Simulation summary

Crystal & Symmetry & System & Method & Remark & Result \\
\hline
Pb$_2$MgSSe$_2$ & Imm2 & - & SevenNet-l3i5 (machine-learned potential) & - & lowest optical phonon at the zone centre (negative if imaginary) 26.72 cm⁻¹ \\
ordered Cd$_{0.5}$Mg$_{0.5}$Se & Pmc2$_1$ & - & HSE06 hybrid DFT & - & computed smallest direct gap 2.515 eV \\
In$_3$GaPAs$_3$ & Amm2 & - & PET-OMat-S (machine-learned potential) & - & energy of formation -0.2 eV/atom \\
Sn$_6$SSe$_3$Te$_2$ & Pmm2 & on the lattice of Pb6SSe3Te2 & HSE06 hybrid DFT & - & computed smallest direct gap 0.165 eV \\
Ba$_2$Al$_4$Si$_3$Ge & P$\bar{4}$m2 & - & HSE06 hybrid DFT & without LO-TO splitting & top optical phonon 343 cm-1 \\
LiNiP & P4/nmm & on the lattice of RhNiP & r2SCAN meta-GGA & - & mean distance to the nearest neighbour 2.298 Å; mean distance from the Li site to its first shell of neighbours 2.448 Å \\
IrPt$_2$Cu & Pmmm & - & GGA-PBEsol & without LO-TO splitting & top optical phonon 206 cm-1 \\
Zn2TiGeO6 & R3 & - & HSE06 hybrid DFT & - & volume 10 Å³/atom \\
InGa$_2$NAs$_2$ & Imm2 & - & GGA-PBEsol & - & transverse speed of sound in a polycrystal 2.625 km/s; elastic Debye temperature 322.0 K \\
TiMo$_5$Si$_4$ & P4/mmm & - & MACE-MPA-0 (machine-learned potential) & - & energy of formation -0.2 eV/atom \\
Zr8Co2NiPd & P422 & - & HSE03 & - & computed band gap 0.0 eV \\
Si2GeSn & P-4m2 & - & GGA-PBEsol & - & shear modulus (Hill average) 45.18 GPa; Young's modulus (Hill average) 111.3 GPa; elastic constant C11 134.6 GPa; elastic constant C12 24.82 GPa; elastic constant C13 47.34 GPa; elastic constant C33 115.3 GPa \\
Mg$_3$Ir$_2$RhGa$_3$ & P$\bar{6}$2m & - & GGA-PBEsol & - & elastic constant C33 174.4 GPa; elastic constant C44 55.16 GPa; Poisson's ratio (Hill average) 0.312; longitudinal speed of sound in a polycrystal 4.763 km/s; transverse speed of sound in a polycrystal 2.491 km/s; elastic Debye temperature 334.0 K \\
ordered Cs$_{0.5}$Rb$_{1.5}$Se & P$\bar{4}$m2 & - & PBEsol+D3(BJ) & - & volume 41 Å³/atom \\
Sn$_2$Ge$_2$SSe$_3$ & R3m & - & MACE-MPA-0 (machine-learned potential) & without LO-TO splitting & top optical phonon 221 cm-1 \\
ScLu$_3$Zr$_2$ & P$\bar{6}$2m & - & r2SCAN meta-GGA & - & volume 26 Å³/atom \\
ordered IrIn$_{0.5}$Al$_{0.5}$ & P4/mmm & - & GGA-PBEsol & - & density of states within about 0.2 eV of the Fermi level 0.325 states/eV per atom; mean Fermi velocity 7.334 10⁵ m/s; shear modulus (Hill average) 90.72 GPa; Young's modulus (Hill average) 239.1 GPa; elastic constant C11 374.0 GPa; elastic constant C12 112.0 GPa \\
ordered Fe$_2$Sb$_{0.25}$As$_{0.75}$ & I4mm & - & GGA-PBEsol & - & energy of mixing from Fe2As and Fe2Sb in the P4/nmm structure 48.48 meV/atom; Poisson's ratio (Hill average) 0.396 \\
CsKH4N2 & Pm & - & PET-OMAD-S (machine-learned potential) & - & volume 16 Å³/atom \\
Ir2ZnAl & P4/mmm & - & r2SCAN meta-GGA & without LO-TO splitting & top optical phonon 372 cm-1 \\
In$_4$SSe$_3$Te$_2$ & R3m & - & MS-PBEl & - & density of states within about 0.2 eV of the Fermi level 0.196 states/eV per atom \\
MgZn5O6 & P-3m1 & +1% uniaxial strain along [0001], other dimensions held & B3LYP & - & computed smallest direct gap 3.453 eV \\
Al$_3$BSbAs$_3$ & Amm2 & - & r2SCAN meta-GGA & doubtful & mean electron mass 0.22 m_e \\
Pb$_2$SO & Pmc2$_1$ & - & HISS & - & computed band gap 1.5 eV \\